Simulation summary

At the PBEsol level, substitutional barium on the potassium site (Ba_K) (8-fold site) in K₃NbO₈ in I4̄2m (1 in 12) (remark: doubtful) shows a net magnetic moment of the simulation cell (spin only) of 0.013 μB and a maximum spin magnetic moment on a single atom of 0.112 μB.
At the PBEsol level, Pt substituting for Li (site 3 of 3) in Li3TaO4 in P2/c (1 in 12) shows a net magnetic moment of the simulation cell (spin only) of 0.998 μB and a maximum spin magnetic moment on a single atom of 0.585 μB.
At the r2SCAN level, a neutral S vacancy (next to 1 Ta and 2 Zr) in ZrTa2MoS8 in Pmm2 (24-atom cell) shows a net magnetic moment of the simulation cell (spin only) of 0.033 μB and a maximum spin magnetic moment on a single atom of 0.278 μB.
According to PBEsol, an Er dopant on an In site (4-fold site) in InTe in I4/mcm (1 out of 16) (remark: doubtful) has a net magnetic moment of the simulation cell (spin only) of 2.368 μB and a maximum spin magnetic moment on a single atom of 2.451 μB.
According to HSE12s, a neutral oxygen vacancy (V_O) (next to 1 Ag, 1 Ni and 2 Pt) in AgNiPtO₄ in Imma (28-atom cell) has a net magnetic moment of the simulation cell (spin only) of 4 μB and a maximum spin magnetic moment on a single atom of 1.492 μB.
According to r²SCAN+rVV10, Mg2Ac4Ni2O11N in Pm (close pair) has a net magnetic moment of the simulation cell (spin only) of 2 μB and a maximum spin magnetic moment on a single atom of 0.824 μB.
At the r2SCAN level, fergusonite GdNbO₄ shows a net magnetic moment of the simulation cell (spin only) of 28 μB and a maximum spin magnetic moment on a single atom of 6.750 μB.
According to PBEsol, a neutral scandium vacancy (V_Sc) in ScGaAl₂N₄ in Cmmm (32-atom cell) (remark: doubtful) has a net magnetic moment of the simulation cell (spin only) of 0.489 μB and a maximum spin magnetic moment on a single atom of 0.053 μB.
At the PBEsol level, substitutional carbon on the nitrogen site (C_N) (next to 3 In and 3 Sc) in ScInN₂ in C2/c (1 in 16) (remark: doubtful) shows a net magnetic moment of the simulation cell (spin only) of 0.252 μB and a maximum spin magnetic moment on a single atom of 0.093 μB.
At the PBEsol level, a neutral iron vacancy (V_Fe) in monoclinic FeNbO₄ in P2/c (24-atom cell) shows a net magnetic moment of the simulation cell (spin only) of 10 μB and a maximum spin magnetic moment on a single atom of 3.888 μB.
According to r2SCAN, Zn substituting for Nb in KNbO3 in Pm (1 in 8) (remark: doubtful) has a net magnetic moment of the simulation cell (spin only) of 3 μB and a maximum spin magnetic moment on a single atom of 0.380 μB.
At the r2SCAN level, Cr substituting for Zn (site 3 of 3) in 6H-ZnS in P63mc (1 in 18) shows a net magnetic moment of the simulation cell (spin only) of 4 μB and a maximum spin magnetic moment on a single atom of 3.469 μB.